C$_7$H$_8$N$_4$Te (P2$_1$); r2SCAN+D3(BJ); mean distance from the Te site to its first shell of neighbours: 2.061 Å
C$_{18}$H$_8$N$_4$Te$_2$ (C2/m); r2SCAN+D3(BJ); mean distance from the Te site to its first shell of neighbours: 2.119 Å
W2Te (C2/m); r2SCAN; mean distance from the Te site to its first shell of neighbours: 2.823 Å
Ag3POTe3 (Cm); HSE06; mean distance from the Te site to its first shell of neighbours: 2.650 Å
C8H18N2Te4 (C2/m); HSE06+D3; mean distance from the Te site to its first shell of neighbours: 2.034 Å
SnPbTe$_2$ (P2$_1$/m); r2SCAN+rVV10; mean distance from the Te site to its first shell of neighbours: 3.200 Å
C$_6$H$_{12}$N$_2$Te$_4$Sn (C2/c); rVV10; mean distance from the Te site to its first shell of neighbours: 2.136 Å
Bi$_2$Te$_3$O$_{10}$ (C2/c); r2SCAN; mean distance from the Te site to its first shell of neighbours: 1.863 Å
C$_4$H$_4$N$_6$Te$_5$ (P2$_1$/c); HSE06+D3; mean distance from the Te site to its first shell of neighbours: 2.459 Å
Ca2SiTe4 (P21/m); HSE06; mean distance from the Te site to its first shell of neighbours: 2.497 Å